We ran rev-vdW-DF2//r2SCAN+rVV10 on the reaction [C4H4N]* + MoCl5 → Cl* + [C4H4N]MoCl4 at a full inhibitor layer of pyrrole (bound by pyrrole + OH* → C4H4N* + H2O; 2.7 per nm²) on amorphous Al<sub>2</sub>O<sub>3</sub> with 7.2 OH/nm² (1.11 nm² cell) (remark: not checked against measurements; from a constrained structure, not a true saddle; one patch of a glass that a learned potential made; the slab has a lower form) and found that its ΔE<sub>TS</sub> (vs. separated reactants) is 0.41 eV and its reaction barrier from the adsorbed state is 1.65 eV.

We ran optB88-vdW//r2SCAN+rVV10 on the reaction Si2Cl6 → SiCl3* + SiCl3* on clean TiN(100) (1.16 nm² cell) (remark: r2SCAN+rVV10 missed its lab check on barriers) and found that its ΔE<sub>TS</sub> (vs. separated reactants) is -2.56 eV.

We ran rev-vdW-DF2//r2SCAN+rVV10 on the reaction [C2H5O]* + RuCp2 → C5H5* + [C2H5O]Ru(C5H5) (RuCp2 = bis(cyclopentadienyl)ruthenium) at a full inhibitor layer of ethanol (bound by EtOH → C2H5O* + ½ H2; 4.7 per nm²), less one molecule per cell, on pristine Cu(111) (1.48 nm² cell) (remark: not checked against measurements; a lower path may exist; an inhibitor lifts off the surface, over an unknown barrier; from a constrained structure, not a true saddle; the true top may be higher) and found that its ΔE<sub>TS</sub> (vs. separated reactants) is 2.27 eV and its reaction barrier from the adsorbed state is 2.75 eV.

We ran r2SCAN+rVV10 on the reaction [C5HF6O2]* + HfCp(NMe2)3 → NMe2* + [C5HF6O2]Hf(C5H5)(NMe2)2* (HfCp(NMe2)3 = (cyclopentadienyl)tris(dimethylamido)hafnium) at a full inhibitor layer of hexafluoroacetylacetone (enol) (bound by Hhfac → C5HO2F6* + ½ H2; 2.5 per nm²) on pristine Ru(0001) (1.57 nm² cell) (remark: not checked against measurements; from a constrained structure, not a true saddle) and found that its ΔE<sub>TS</sub> (vs. separated reactants) is 3.20 eV and its reaction barrier from the adsorbed state is 4.04 eV.

When the reaction [C5H7O2]* + Mo(NtBu)2(NMe2)2 → NMe2* + [C5H7O2]Mo(NtBu)2(NMe2) (Mo(NtBu)2(NMe2)2 = bis(tert-butylimido)bis(dimethylamido)molybdenum) at a full inhibitor layer of acetylacetone (enol) (bound by Hacac + NH2* → C5H7O2* + NH3; 3.4 per nm²) on a-Si<sub>3</sub>N<sub>4</sub> surface bearing 4.3 NH<sub>2</sub> groups and 4.3 NH groups per nm² (1.16 nm² cell) is calculated with optB88-vdW//r2SCAN+rVV10 (remark: not checked against measurements; from a constrained structure, not a true saddle; its edge-sharing tetrahedra may be unusually reactive; one patch of a glass that a learned potential made; the slab has a lower form), the ΔE<sub>TS</sub> (vs. separated reactants) is 4.48 eV.

When the reaction [C6H5N]H* + Ru(EtCp)2 → [C6H5N]Ru(EtCp)* + EtCpH (Ru(EtCp)2 = bis(ethylcyclopentadienyl)ruthenium) at a full inhibitor layer of aniline (bound by aniline + OH* → C6H6N* + H2O; 2.7 per nm²), less one molecule per cell, on amorphous TiO<sub>2</sub> with 4.1 OH/nm² (1.46 nm² cell) is calculated with r2SCAN+rVV10 (remark: not checked against measurements; an unconfirmed saddle; one patch of a glass that a learned potential made), the ΔE<sub>TS</sub> (vs. separated reactants) is 1.33 eV and the reaction barrier from the adsorbed state is 2.46 eV.

When the reaction O-H* + HfCp(NMe2)3 → O-Hf(C5H5)(NMe2)2* + HNMe2 (HfCp(NMe2)3 = (cyclopentadienyl)tris(dimethylamido)hafnium) at a full inhibitor layer of 3-hexyne (bound by hexyne + H* → C6H11*; 2.5 per nm²) on amorphous HfO<sub>2</sub> with 6.7 OH/nm² (1.19 nm² cell) is calculated with rev-vdW-DF2//r2SCAN+rVV10 (remark: not checked against measurements; a surface atom is drawn up, over an unknown barrier; an unconfirmed saddle; one patch of a glass that a learned potential made), the ΔE<sub>TS</sub> (vs. separated reactants) is 1.54 eV, the reaction barrier from the adsorbed state is 2.23 eV and the ΔE‡ shift of the TS level by the inhibitor (inhibited − uninhibited, best site on each) is 2.94 eV.

When the reaction O-H* + HfCp(OMe)3 → O-Hf(C5H5)(OMe)2* + MeOH (HfCp(OMe)3 = (cyclopentadienyl)trimethoxohafnium) on wurtzite CoO(0001) with 5.7 bridging OH per nm² (a model of cobalt's native oxide) (1.40 nm² cell) is calculated with r2SCAN+rVV10 (remark: this method missed its lab check on barriers), the ΔE<sub>TS</sub> (vs. separated reactants) is -1.89 eV.

When the reaction [C4H9O3P]H* + RuCp2 → [C4H9O3P]Ru(C5H5)* + CpH (RuCp2 = bis(cyclopentadienyl)ruthenium) at a full inhibitor layer of butylphosphonic acid (bound by BuPO3H2 + OH* → PC4H10O3* + H2O; 3.4 per nm²) on amorphous SiO<sub>2</sub> with 4.1 OH/nm² (1.45 nm² cell) is calculated with rev-vdW-DF2//r2SCAN+rVV10 (remark: not checked against measurements; one patch of a glass that a learned potential made; the slab has a lower form), the ΔE<sub>TS</sub> (vs. separated reactants) is 1.99 eV, the reaction barrier from the adsorbed state is 2.72 eV, the final-state energy with products adsorbed, relative to reactants at infinite separation is 0.79 eV and the net reaction energy with reactants and products at infinite separation is 1.73 eV.

We ran r2SCAN+rVV10 on the reaction Ta(NtBu)(NMe2)3 → C10H26N4Ta* + H* (by C-H scission; Ta(NtBu)(NMe2)3 = (tert-butylimido)tris(dimethylamido)tantalum) at a full inhibitor layer of (dimethylamino)trimethylsilane (bound by SiMe3(NMe2) → SiC5H14N* + ½ H2; 2.0 per nm²) on pristine W(110) (1.48 nm² cell) (remark: not checked against measurements; the inhibitors move aside, over an unknown barrier) and found that its ΔE<sub>TS</sub> (vs. separated reactants) is 0.67 eV, its reaction barrier from the adsorbed state is 1.41 eV, its ΔE‡ shift of the TS level by the inhibitor (inhibited − uninhibited, best site on each) is 4.70 eV and its final-state energy with products adsorbed, relative to reactants at infinite separation is -0.50 eV.

We ran r2SCAN+rVV10 on the reaction [CH3S]* + Mo(CO)6 → [CH3S]Mo(CO)5* + CO at a full inhibitor layer of methanethiol (bound by MeSH → CH3S* + ½ H2; 7.8 per nm²) on pristine Mo(110) (1.54 nm² cell) (remark: not checked against measurements; from a constrained structure, not a true saddle) and found that its ΔE<sub>TS</sub> (vs. separated reactants) is 1.81 eV and its reaction barrier from the adsorbed state is 2.26 eV.

We ran PBE0-D3(BJ) on r2SCAN+rVV10 geometries on the reaction Si-H + NH3 → Si-NH2 + H2 of one molecule with one Si-H bond in amorphous SiCN:H dielectric whose H atomic fraction is 21% (represented by Si<sub>46</sub>N<sub>32</sub>C<sub>26</sub>H<sub>28</sub>) (at one 1.48 Å bond picked as typical, with the attacked Si bonded to 1 H, 1 N and 2 C, and the leaving H to 1 Si) (remark: barely checked against measurements; the glass is a bond-switching model; this glass's gap and easiest reactions may be those of defects; probably about 0.2 eV too low, to judge by coupled cluster on molecules) and found that its transition state energy E<sub>TS</sub> (referenced to the free gas and pristine glass) is 1.93 eV and its transition-state energy above the molecule's lowest state beside the bond is 2.37 eV.